Simulation summary

- ordered IrSn0.5Ge0.5 in P-6m2, hexagonal, superlattice period 1 + 1: WC reflectivity at 589 nm 62.33 %, refractive index at 589 nm 1.911, imaginary refractive index (589 nm) 3.438, refractive index at 193 nm 1.592, imaginary refractive index (193 nm) 2.608
- PdV5 in P4/mmm, tetragonal: SCAN reflectivity at 589 nm 60.33 %, refractive index at 589 nm 3.081, imaginary refractive index (589 nm) 3.796, refractive index at 193 nm 0.994, imaginary refractive index (193 nm) 2.322
- Ta2Pd in P4/nmm: DFT (LDA) reflectivity at 589 nm 56.42 %, refractive index at 589 nm 3.417, imaginary refractive index (589 nm) 3.443, refractive index at 193 nm 1.171, imaginary refractive index (193 nm) 2.430
- Ag3Mg3Pt2 in R-3m, rhombohedral, superlattice period 1 + 1: DFT (LDA) reflectivity at 589 nm 62.62 %, refractive index at 589 nm 2.044, imaginary refractive index (589 nm) 3.551, refractive index at 193 nm 0.949, imaginary refractive index (193 nm) 1.506
- IrRuLaAsSi in P4mm, tetragonal, superlattice period 2 + 2: DFT-r2SCAN reflectivity at 589 nm 44.28 %, refractive index at 589 nm 3.465, imaginary refractive index (589 nm) 2.222, refractive index at 193 nm 2.035, imaginary refractive index (193 nm) 2.007
- PtNiSi in P4/nmm, tetragonal: DFT-PBEsol reflectivity at 589 nm 51.43 %, refractive index at 589 nm 3.269, imaginary refractive index (589 nm) 2.949, refractive index at 193 nm 2.015, imaginary refractive index (193 nm) 1.994
- RuFeSi4 in P4/mmm, tetragonal, superlattice period 1 + 1: DFT-PBEsol reflectivity at 589 nm 43.59 %, refractive index at 589 nm 3.906, imaginary refractive index (589 nm) 1.905, refractive index at 193 nm 2.400, imaginary refractive index (193 nm) 2.975
- IrSn2 in Fm-3m: rSCAN reflectivity at 589 nm 49.05 %, refractive index at 589 nm 2.275, imaginary refractive index (589 nm) 2.671, refractive index at 193 nm 1.378, imaginary refractive index (193 nm) 2.728
- MnOF2 in P4/mmm: DFT-PBEsol reflectivity at 589 nm 20.51 %, refractive index at 589 nm 1.517, imaginary refractive index (589 nm) 1.140, refractive index at 193 nm 1.179, imaginary refractive index (193 nm) 0.513
- UNi4Sn in F-43m: DFT-PBEsol reflectivity at 589 nm 58.48 %, refractive index at 589 nm 4.184, imaginary refractive index (589 nm) 3.665, refractive index at 193 nm 1.218, imaginary refractive index (193 nm) 2.299
- LiSeAsS in Pm, monoclinic: DFT-PBEsol (remark: doubtful) reflectivity at 589 nm 45.08 %, imaginary refractive index (589 nm) 2.415
- ordered K0.5Na0.5NbO3 in P4mm, tetragonal, superlattice period 2 + 2: EV93 reflectivity at 589 nm 18.07 %, refractive index at 589 nm 2.479, imaginary refractive index (589 nm) 0.000, refractive index at 193 nm 0.977, imaginary refractive index (193 nm) 0.722; vs lab value: K0.5Na0.5NbO3 (alloy, Amm2): refractive index = 2.247 (film, at 670 nm, in the basal plane, 298 K, waveguide refractometry)
- cubic TiS2 in Fd-3m, cubic: DFT-r2SCAN reflectivity at 589 nm 44.24 %, refractive index at 589 nm 2.486, imaginary refractive index (589 nm) 2.384, refractive index at 193 nm 0.971, imaginary refractive index (193 nm) 1.778; vs lab value: TiS2 (P-3m1): refractive index = 3.7
- ZnMgC in P4/mmm, tetragonal, superlattice period 4 + 4: DFT-PBEsol reflectivity at 589 nm 34.80 %, refractive index at 589 nm 3.780, imaginary refractive index (589 nm) 0.586, refractive index at 193 nm 1.975, imaginary refractive index (193 nm) 2.612
- Ag2BiSb in Pma2, 2 + 2 superlattice: DFT-r2SCAN reflectivity at 589 nm 73.72 %, imaginary refractive index (589 nm) 4.472, refractive index at 193 nm 0.894, imaginary refractive index (193 nm) 1.882
- Ni3C in P6322, hexagonal: DFT-PBEsol (remark: doubtful) reflectivity at 589 nm 46.08 %, refractive index at 589 nm 2.760, imaginary refractive index (589 nm) 2.517, refractive index at 193 nm 1.309, imaginary refractive index (193 nm) 1.619
- Sr4Ag4AsPBi2 in P3m1, 1 + 1 superlattice: WC reflectivity at 589 nm 55.01 %, refractive index at 589 nm 4.995, imaginary refractive index (589 nm) 2.910, refractive index at 193 nm 1.275, imaginary refractive index (193 nm) 1.862
- RuPdBaGe2 in I-4m2, tetragonal: rMS-RPBEl reflectivity at 589 nm 46.17 %, refractive index at 589 nm 2.923, imaginary refractive index (589 nm) 2.516, refractive index at 193 nm 1.698, imaginary refractive index (193 nm) 1.587
- HgCdOTe in I212121, orthorhombic, superlattice period 1 + 1: TASK reflectivity at 589 nm 29.21 %, refractive index at 589 nm 3.101, imaginary refractive index (589 nm) 0.838, refractive index at 193 nm 2.183, imaginary refractive index (193 nm) 1.261
- ZrCeS4 in P4/mmm, tetragonal, superlattice period 1 + 1: DFT-PBEsol reflectivity at 589 nm 43.51 %, refractive index at 589 nm 2.984, imaginary refractive index (589 nm) 2.293, refractive index at 193 nm 2.047, imaginary refractive index (193 nm) 1.902
- PbSnIr in P4/mmm, tetragonal, superlattice period 2 + 2: rSCAN reflectivity at 589 nm 61.88 %, refractive index at 589 nm 2.684, imaginary refractive index (589 nm) 3.820, refractive index at 193 nm 1.341, imaginary refractive index (193 nm) 2.364
- Al2PBi in R-3m, rhombohedral: r2SCAN+D4 reflectivity at 589 nm 46.94 %, refractive index at 589 nm 3.274, imaginary refractive index (589 nm) 2.533, refractive index at 193 nm 0.833, imaginary refractive index (193 nm) 2.595